DFT results

| compound | symmetry | case | method | remark | result |
|---|---|---|---|---|---|
| surface step CHC* + O* → C2* + OH* on the (211) face of iridium | - | - | optB88-vdW//rev-vdW-DF2 | the same calculation in rev-vdW-DF2 missed its lab check | activation barrier with respect to the separately adsorbed reactants 2.35 eV |
| gas-phase reaction HfCpCl3 + Si(OH)2(OSiH3)2 → Hf(OSi(OH)(OSiH3)2)CpCl2 + HCl | - | second reactant: a molecular model of a geminal silanol; surface modeled: silica | transition-state theory with Eckart tunneling on r2SCAN-D4//ωB97X-D3(BJ) | not checked against measurements; overstated, as the saddle lies below the reactants | log₁₀ of the second-order rate constant (cm³ molecule⁻¹ s⁻¹) in the infinite-pressure limit at 100 °C -16.9; log₁₀ of the second-order rate constant (cm³ molecule⁻¹ s⁻¹) in the infinite-pressure limit at 200 °C -17.1; log₁₀ of the second-order rate constant (cm³ molecule⁻¹ s⁻¹) in the infinite-pressure limit at 300 °C -17.2; log₁₀ of the second-order rate constant (cm³ molecule⁻¹ s⁻¹) in the infinite-pressure limit at 400 °C -17.2 |
| glassy InGaZnO4 | - | Ga atom (bonded to 4 O; 3.40 Å from the defect) at interstitial H (charge -1; as a hydroxyl; nearest metals Zn at 2.3 Å, Zn at 2.5 Å, Zn at 2.6 Å, In at 2.7 Å and Ga at 3.3 Å) | r²SCAN | such values missed their lab check; a learned potential made the glass; it may ionize in a larger cell; metals trap two of the electrons, and in HSE06 such forms are almost never as stable as charge +1 | C_Q (e²qQ/h) of ⁷¹Ga 15.8 MHz; η (EFG) 0.58 |
| (101) surface of α-cristobalite SiO2 with 4.9 F/nm² | - | reaction Si* + F* + Htfac(g) → Si(tfac)* + HF(g) (tfac = trifluoroacetylacetonate) at a top Si atom (originally bonded to 3 O and 1 F), 1.63 nm² supercell | rev-vdW-DF2//r2SCAN+rVV10 | not checked against measurements | ligand-uptake reaction energy 0.67 eV |
| HCHO on an initially clean (110) surface of NiAl | - | molecular adsorption, coverage 1.08 nm⁻² | r2SCAN+rVV10 | - | q_ads (Bader, net) -1.16 e; adsorption-induced work function change -0.26 eV |
| the reaction CCHCHCHC* + O* → CCHCHCC* + OH* on Ru(10-15) | - | - | r2SCAN+rVV10//rev-vdW-DF2 | not checked against measurements | reaction energy at infinite separation of the adsorbed species 0.55 eV |
| amorphous WO3 surface (4.1 OH nm⁻²) representing the native oxide on W compared with the amorphous HfO2 surface (6.7 OH nm⁻²) | - | initial uptake of tetrakis(dimethylamido)hafnium after the inhibitor butanethiol (100 Pa; a layer with a one-molecule gap in each cell wherever it stays), P_prec = 10 Pa | transition-state theory on r2SCAN+rVV10 (no better than guessing on published processes) | this method missed its lab check on sticking probabilities; first steps on ideal surfaces, not a film's selectivity; one patch of a glass that a learned potential made; this approach missed its lab check on selectivity; uptake on HfO2 is rough; uptake on oxidised W is rough | orders of magnitude in uptake-rate ratio, oxidized W over HfO2, at 150 °C 0.0; orders of magnitude in uptake-rate ratio, oxidized W over HfO2, at 250 °C 0.2 |
| gas-phase reaction Ir(acac)3 + NH3 → Ir(NH2)(acac)2 + Hacac | - | acac: acetylacetonato | ωB97M-V//PBE0-D3(BJ) | not checked against measurements | reaction enthalpy at 298 K 140.4 kJ/mol; Gibbs free energy of reaction at 298 K and 1 bar 120 kJ/mol; Gibbs free energy of reaction at 500 K and 1 bar 105 kJ/mol; Gibbs free energy of reaction at 700 K and 1 bar 89 kJ/mol |
| the gas-phase reaction SeF2 → SeF + F | - | - | PBE0-D3(BJ) | - | Se-F internuclear distance to the outgoing ligand in the undissociated reactant 1.730 Å; total Mayer-Wiberg bond order to the leaving ligand 0.78; relaxed force constant of the cleaved bond, before cleavage 444 N/m; q_Bader(LG), reactant (LG = leaving group) -0.60 e; electronic dissociation energy to unrelaxed fragments 356 kJ/mol |
| hydrogen-terminated silicon (100)-(2×1) with singly capped dimer atoms, modified by adding 1.7 × 10¹⁴ cm⁻² of HF | - | recoil ejection of SiF2 from the surface, SiF2 recoiling as a unit along the outward normal, bound to the surface by 2 Si–Si bonds, its Si initially 1.38 Å below the uppermost atom, 1.18 nm² supercell at 0 K | r2SCAN molecular dynamics | this method missed its lab check on differences between elements' cohesive energies; the threshold for a recoil of one of its atoms alone could be quite different | threshold energy for recoil ejection 5.71 eV; recoil-threshold to frozen-atom-removal energy ratio 1.56 |
| gas-phase bond fission of YCl2I yielding YCl2 + I | - | - | PBE0-D3(BJ)//ωB97X-D3(BJ) | not checked against measurements | bond dissociation energy at 0 K 3.84 eV |
| perovskite-phase CdTiO3 | - | stress-free, space group Pna21, pseudocubic axes a ≤ b ≤ c | LDA | this method missed its lab check | cell parameter a 3.746 Å; lattice parameter b 3.746 Å; unit-cell dimension c 3.776 Å; volume per f.u. 52.98 Å3 |
| an adlayer of atomic N on Cu(111) | - | 0.9 nm² cell | RPBE//rev-vdW-DF2 | the surface itself rearranges | adsorbate formation energy averaged over the layer, 4.4 nm⁻², with the chemical potential set by N2(g) 1.52 eV; adsorbate formation energy averaged over the layer, 6.7 nm⁻², with the chemical potential set by N2(g) 1.46 eV |
| Y5Si3C | P63/mcm | structure optimized with r2SCAN | PBEsol | - | resistivity–mean free path product for transport along a, constant-λ approximation 53.3 ×10⁻¹⁶ Ω m²; ρλ along the c axis at constant λ 13.6 ×10⁻¹⁶ Ω m²; product of bulk resistivity and electron mean free path ρ_0λ (constant λ, conductivity averaged over directions) 27.1 ×10⁻¹⁶ Ω m² |
| hydroxylated α-Al2O3(0001) surface with 15.3 bridging OH groups per nm² | - | band of the O-H stretch of OH bonded to two Al (one mode per cell) at the reacting site after the step O-H* + SiH3(NSi2H6) → O-SiH3* + disilazane, 1.4 nm² surface cell | rev-vdW-DF2 | not checked against measurements; the product may have lower forms | integrated IR absorption intensity per cell, polarised along the surface normal 50 km/mol |
| product complex of the gas-phase protolysis Al(N(CH3)2)3 + HCl → Al(N(CH3)2)2Cl + HN(CH3)2 | - | 2S+1 = 1 | ωB97M-V//ωB97X-D3(BJ) | not checked against measurements | relative enthalpy ΔH at 298 K (isolated reactants taken as zero) -208.4 kJ/mol |
| BCl3 on the aminated (001) surface of monoclinic HfO2, carrying 3.8 bridging NH2 and 3.8 bridging OH groups per nm² | - | molecular adsorption, coverage 0.95 nm⁻² | r2SCAN+rVV10 | the surface is metastable, as it has a lower form | q_ads (Bader, net) 0.03 e; vacuum level shift upon adsorption 1.15 eV |
| wurtzite AlN with Lu on 41.7% of the cation sites | - | stress-free, one quasi-random Al28Lu20N48 cell | r2SCAN+rVV10 | - | ε_⊥(0) relative to c at fixed strain 9.59; ε_33^S (static) 12.52 |
| the fifth transition state in the aqueous cleavage of the Si-O bond of Si(OSi(OH)3)F2-OSi(OH)3 (a cluster model of SiO2) by F⁻ | - | 3 further explicit waters, etchant at 1 mol/L, associative path; at this point: Si-O breaks | ωB97M-V/SMD//B3LYP-D4 | - | Wiberg index of the scissile Si–O bond to the leaving group 0.17; intrinsic atomic orbital partial charge on the central silicon atom 1.96 e; leaving-oxygen IAO charge -0.88 e |
| HCl(ads) on TiSi(210) (Si-term., b < c < a) | - | - | rev-vdW-DF2 | - | vibrational zero-point energy change accompanying adsorption 0.04 eV; total net Bader charge summed over the adsorbate atoms -0.03 e; work function shift on adsorption at 1 adsorbate per 0.97 nm² -0.43 eV; highest harmonic vibrational frequency of the adsorbate 2687 cm-1 |
| a-Si3N4 slab terminated by NH2 (4.3 nm⁻²) and NH (4.3 nm⁻²) | - | N,N-dimethylaniline adsorbed, surface cell area 1.16 nm² | r2SCAN+rVV10 | not checked against measurements; one patch of a glass that a learned potential made; the reference surface relaxed to a lower form; the slab has a lower form | adsorption energy for molecular (undissociated) adsorption, negative if favourable -0.80 eV |
| C on Cl's site in free-standing monolayer BiOCl | - | - | r2SCAN+rVV10+SOC | the same atoms are lower as another defect; one charge is never the lowest in HSE06 (negative U); such values missed their lab check | transition level ε(2+/1+) measured from the VBM 2.31 eV; transition level ε(2+/1+) measured down from the CBM 0.54 eV; Fermi-level position of the +2/+1 charge-state transition, with the vacuum level as zero -5.43 eV; transition level ε(1+/0) measured from the VBM 3.46 eV; transition level ε(1+/0) measured down from the CBM -0.61 eV; Fermi-level position of the +1/0 charge-state transition, with the vacuum level as zero -4.28 eV |
| amorphous GaZnO_x (Ga/Zn = 1/2) | - | O atom (bonded to 1 Ga and 2 Zn at 1.78 to 1.96 Å), defect-free quenched configuration #2 | HSE06 on r2SCAN geometries | such values missed their lab check; a learned potential made the glass | ¹⁷O QCC (C_Q) 5.67 MHz |
| gaseous SbMe2(NHMe) | - | name: dimethyl(methylamido)antimony | ωB97M-V//ωB97X-D3(BJ) | the ion is at best metastable | weight of Sb-centered 5p orbitals in the relaxed anion's excess-electron orbital 60 %; weight of N-centered 2p orbitals in the relaxed anion's excess-electron orbital 15 %; weight of C-centered 2p orbitals in the relaxed anion's excess-electron orbital 8 %; weight of H-centered 1s orbitals in the relaxed anion's excess-electron orbital 4 %; fraction of the relaxed anion's excess-electron orbital outside the occupied free-atom shells 6 %; r_rms of the extra electron's orbital in the relaxed anion 2.3 Å |